With ωB97M-V//r2SCAN+rVV10, we obtain for AlCl3 adsorbed on amorphous HfO2 with 6.7 F per nm² (coverage 0.84 per nm², intact) (remark: not checked against measurements; one small patch, and a learned potential made the glass; the surface is metastable, as it has a lower form) a ΔE_ads relative to ½ Al2Cl6(g) of -1.61 eV.

Calculations on Zn/Ti co-substituted GaN in the layered hexagonal phase, kept flat, with cation-site fractions of 8.33% and 8.33%, respectively (cell and ions relaxed to zero stress, single Ga40Zn4Ti4N48 SQS cell) with HSE06 on r2SCAN+rVV10 geometries (remark: this method missed its lab check) yield a theoretical energy band gap (counting any defect levels) of 2.8 eV.

Calculations on the elementary step SiFN(CH3)2* + * → N(CH3)2* + SiF* on Si-terminated CoSi2(111) with harmonic transition-state theory on optB88-vdW//rev-vdW-DF2 (remark: the same calculation in rev-vdW-DF2 missed its lab check on barriers) yield a log10 of the rate constant of the forward reaction in s⁻¹ at 200 °C of 7.2, a log10 of the rate constant of the forward reaction in s⁻¹ at 300 °C of 8.2, a log10 of the rate constant of the forward reaction in s⁻¹ at 400 °C of 8.9 and a log10 of the reverse reaction rate per site in s⁻¹ at unit coverages and 300 °C of 10.6.

With RPBE on rescaled r2SCAN geometries, we obtain for an isolated 3.07 nm thick (111) slab of Al3 Sc1 (space group Pm-3m) (slab of 13 atomic layers, ordered H adlayer (3.5 atoms/nm²) on the top surface, 300 K, transport along [1-21]) (remark: not checked against measurements) a width-normalised Sharvin conductance G_Sh/W of 14.1 G₀/nm, a ballistic Landauer conductance per cross-sectional area G/A of 0.351 ×10¹⁵ S/m², a per-area ballistic conductance ratio (G/A)/(G/A)_bulk of 0.631, a relative conductivity σ/σ_bulk (constant-τ approximation, same τ for both) of 0.450 and a ballistic conductance normalized to the clean-film value in the same crystallographic direction of 0.961.

Calculations on an ordered monolayer of the sulfonic acid C12H26O3S (R-SO3H → RSO3* + H*, R = dodecyl, H* on a surface anion) on bare monoclinic ZrO2(-111) with rev-vdW-DF2 (remark: not checked against measurements; a small difference, which magnifies errors) yield a differential reaction energy per molecule from 2.25 to 4.51 molecules/nm² (negative = favorable) of -2.3 eV.

With rev-vdW-DF2, we obtain for the dissociation of Ta(NH)Br4* into Ta(NH)Br3* and Br* on N-terminated ε-TaN(10-11) (remark: this method missed its lab check) an activation energy from the adsorbed reactant of 0.03 eV.

Calculations on regular Ga-O bonding site near the all-amorphous interface of Al2O3 on InGaZnO4 (2.3 Å into the amorphous InGaZnO4 from interface 1, total charge 0, reaction: among the atoms of Ga-O + HF, a step that breaks Ga-O and O-H and forms O-H) with HISS (remark: one path at one site in one model; not checked against measurements) yield a ΔE_rxn of -0.34 eV.

With RPBE, we obtain for SiH4 adsorbed on bare Cu(100) (coverage 0.99 per nm², intact) (remark: at best metastable, as a reacted form is lower in r2SCAN+rVV10) a shortest bond from adsorbate Si to surface Cu of 2.45 Å.

With HSE06 ΔSCF on r2SCAN geometries, we obtain for Li_Zn in Ga1 In1 O4 Zn1 (space group P2/m) (Ga and Zn ordered in rows, charge -1, atom: Zn with 5 O at 1.96 to 2.25 Å, 3.2 Å from the defect) (remark: such values missed their lab check, which had only other elements) a change in zinc 2p binding energy from its perfect-crystal value of -0.46 eV.

Calculations on the gas-phase dissociation CuCp(C2H4) → CuCp + C2H4 with ωB97M-V//ωB97X-D3(BJ) (remark: not checked against measurements) yield a D_0 of 1.62 eV.

Calculations on gas-phase ligand exchange between GeCl4 and SiH(CH3)3 to form GeHCl3 and SiCl(CH3)3 with PW6B95-D3(BJ)//ωB97X-D3(BJ) (remark: not checked against measurements) yield an enthalpy change from reactants to products at 298 K of -54.7 kJ/mol.

Calculations on the reaction Ru(dmbd)* → Ru(CH3C(CH)C(CH2)CH3)* + H* on Ru/Si-terminated CsCl-type RuSi(110) (dmbd: 2,3-dimethylbutadiene) with optB88-vdW//rev-vdW-DF2 (remark: this method puts whole depositions too far uphill) yield a surface reaction energy ΔE, each adsorbate in its own cell of 0.72 eV.

With r2SCAN+rVV10//rev-vdW-DF2, we obtain for decomposition of adsorbed Mo(CO)2 to adsorbed Mo(CO) and adsorbed CO on Mo(321) with 10.8 preadsorbed N atoms per nm² (surface cell area 1.11 nm²) (remark: the same calculation in rev-vdW-DF2 missed its lab check on clean surfaces' barriers; the surface itself rearranges; the layer rearranges into a lower form than its reference; the layer has a lower arrangement that the search missed; the layer rearranges into a higher form than its reference, and a lower one may exist; the search may have missed a lower arrangement of the layer; only an estimate, as no saddle converged) a reverse barrier height, E_b,rev, from products at infinite separation on the surface of 1.19 eV.

Calculations on the band of the symmetric C-H stretch of CH3 bonded to Si (one mode per cell) at the reacting site after the step O-H* + SiMe2(NMe2)2 → O-SiMe(NMe2)2* + CH4 on OH-terminated α-cristobalite SiO2(101) with 4.9 single Si-OH groups per nm² (cell area 1.6 nm²) with GGA-PBEsol (remark: the product may have lower forms) yield a mean internuclear distance r of the bonds taking part in the stretch of 1.104 Å.

With ωB97M-V/SMD//B3LYP-D4 with 12 explicit outer waters plus a DLPNO-CCSD(T) correction found without them, we obtain for [Ga(H2O)6]^3+ + HPO4^2- = [Ga(H2PO4)(OH)(H2O)4]^+ + H2O (aqueous) (ligand, in any protonation state: phosphate) (remark: the same calculation in ωB97M-V/SMD missed its lab check; the method's mean absolute error on like measurements is 2.3 log units) a base-10 logarithm of the binding constant K at 25 °C of 5.1.

With rev-vdW-DF2//r2SCAN+rVV10, we obtain for the reaction RuCpEt(CO)2 → Ru(C5H5)Et(CO)* + CO* (RuCpEt(CO)2 = dicarbonyl(cyclopentadienyl)(ethyl)ruthenium) on Ru (0001), bare (1.01 nm² supercell) (remark: r2SCAN+rVV10 missed its lab check on barriers) an activation barrier from the adsorbed state of 0.06 eV and a transition-state energy relative to the separated reactants of -2.65 eV.

Calculations on C on O's site in a stack of amorphous Al2O3 between Mo(110) electrodes with 6.2 more O per nm² (0.9 Å from the electrode's outer plane at interface 1, at a site bonded to 1 Al + 3 Mo, 8.9×10¹³ per cm²) with HSE (remark: one site in one model; the defect moves or rebonds away from this site; includes another atom's leaving its site; includes a wider rearrangement of the stack; not checked against measurements) yield a formation energy E_form at the metal electrode's Fermi level (chemical potentials from graphite and the O2 molecule) of 2.94 eV.

Calculations on the gas-phase reaction HfCl3(NMe2) → HfHCl3 + MeN=CH2 with ωB97M-V//PBE0-D3(BJ) (remark: not checked against measurements; the saddle lies below the separated products) yield an enthalpy of activation at 298 K (one step) of 184.8 kJ/mol, a ΔG‡ (298 K, 1 bar), one step of 187 kJ/mol, a ΔG‡ (500 K, 1 bar), one step of 188 kJ/mol and a ΔG‡ (700 K, 1 bar), one step of 188 kJ/mol.

Calculations on the reaction CH3CH2CH2(a) → CH3CH2CH(a) + H(a) on δ-Ni2Si(100), Ni termination, b < a < c axis convention with harmonic transition-state theory on optB88-vdW//rev-vdW-DF2 (remark: the same calculation in rev-vdW-DF2 missed its lab check on barriers) yield a log10 of the rate constant of the forward reaction in s⁻¹ at 200 °C of 7.5, a log10 of the rate constant of the forward reaction in s⁻¹ at 300 °C of 8.5, a log10 of the rate constant of the forward reaction in s⁻¹ at 400 °C of 9.2 and a log10 of the reverse reaction rate per site in s⁻¹ at unit coverages and 300 °C of 10.2.

Calculations on an MFM capacitor at 0 V (ferroelectric: tetragonal P4mm KNbO3 (001), both electrodes: Ag (001)) (17 cation planes thick, ending in KO, fcc Ag strained to fit the film, abrupt single-domain model) with PBEsol with a finer k-mesh on r2SCAN+rVV10 geometries (remark: the same calculation in HSE06 missed its lab check; sensitive to the k-mesh; carriers spilled into the film in r2SCAN+rVV10, so barriers and fields reflect a pinned band edge, not the interface) yield a φ_Bn at the interface where P points from the electrode into the film of 1.58 eV, a conduction-band offset from the electrode Fermi level (P toward the interface) of 0.86 eV, a hole Schottky barrier height with polarization pointing away from the interface of -0.04 eV and a hole barrier height for polarization directed toward the interface of 0.68 eV.

With ωB97M-V//ωB97X-D3(BJ), we obtain for cleavage of free CrO2F2⁺ into CrO2F and F with the charge retained on the F fragment (remark: not checked against measurements; unsure, as CCSD(T) disagrees; the double hybrid and the other functionals disagree; spin-contaminated) a 0 K dissociation energy of 9.05 eV.

Calculations on MoO2Cl2 adsorbed on a full inhibitor layer of butyltrihydroxysilane (bound by Si(nBu)(OH)3 → SiC4H11O3* + ½ H2; 5.6 per nm²), less one molecule per cell, on bare TiN(100) surface (surface cell area 1.78 nm², p = 10 Pa) with transition-state theory on optB88-vdW//r2SCAN+rVV10 (remark: not checked against measurements; it binds more strongly between the inhibitors; with estimated vibrations) yield a log10 of the equilibrium fractional coverage of the molecular (non-dissociated) precursor state at 400 °C, ignoring its reactions of -7.7.

Calculations on Be-substituted m-phase HfO2 (P21/c) with a Be cation fraction of 3.12% and a compensating O-vacancy fraction of 1.56% (cell and ions relaxed to zero stress, single Hf31BeO63 SQS cell) with HSE yield an average clamped static dielectric constant of 16.7, a smallest eigenvalue of the static ε_r tensor at zero strain change of 14.1, an intermediate principal static dielectric constant at constant strain of 17.4 and a maximum principal value of the clamped static dielectric tensor (constant strain) of 18.5.

With r2SCAN+rVV10, we obtain for one antimony atom on an unsupported 1T-HfSe2 monolayer with two selenium vacancies, one on each side, at the closest possible distance (adsorbed state, 46-atom supercell of the sheet) (remark: the spin state depends on the k-mesh) a highest occupied level relative to vacuum on the atom side of -5.05 eV and a LUMO energy referenced to vacuum at the atom-bearing face of -4.90 eV.